Cr1 Na1 S4 Ti1 (space group Cm, No. 8), at 5 GPa / MACE-MPA-0 (machine-learned potential) / lowest q = 0 optical phonon frequency ν_opt (minus sign if imaginary): 88.32 cm⁻¹
Ga2 In3 P5 (space group I-4m2, No. 119) / r2SCAN meta-GGA / me*: 0.10 m₀
Ag1 Pb1 Sb1 (space group F-43m, No. 216) / PET-OMAD-S (machine-learned potential) / polycrystalline shear modulus in the Voigt-Reuss-Hill approximation: 4.39 GPa / Young's modulus (Voigt–Reuss–Hill average): 12.83 GPa / second-order elastic constant C11: 79.70 GPa / second-order elastic constant C12: 44.42 GPa / second-order elastic constant C44: 0.78 GPa / ν (Hill average): 0.462
Ta2 V1 (space group P4/nmm, No. 129) / GAM / density of electronic states g(E) within roughly 0.2 eV on either side of the Fermi level: 1.484 states/eV per atom
Cd2 Te5 Zn3 (space group I-4m2, No. 119) / SOGGA / bulk elastic modulus: 48 GPa
Al1 Ga1 N5 Sc3 (space group I4mm, No. 107) / GGA-PBEsol (remark: without LO-TO splitting) / top zone-centre optical mode: 751 cm⁻¹
KSmSe2 (space group R-3m), at 1.5 GPa / GGA-PBEsol (remark: without LO-TO splitting) / top zone-centre optical mode: 166 cm⁻¹
F6 In1 Na1 Rb2 (space group I4/m, No. 87) / r2SCAN meta-GGA (remark: doubtful) / bulk elastic modulus: 44 GPa
As1 In2 P1 Sr2 (space group P-6m2, No. 187), on the lattice of Sr2Au2PAs / r2SCAN meta-GGA / theoretical bandgap: 0.0 eV
Mg2 Ni1 Sc2 (space group Fmmm, No. 69) / HSE12s (remark: doubtful: the k-mesh, or the interpolation on it, may be too coarse) / mean atomic volume: 20 Å³/atom
Ca1 Pb2 S3 Sr1 Te1 (space group Pm, No. 6), on the lattice of SrCaSn2TeS3 / HSE06 hybrid DFT / theoretical bandgap: 2.2 eV
LuNbO4 (space group Cmcm) / MACE-MPA-0 (machine-learned potential) / formation energy: -3.2 eV per atom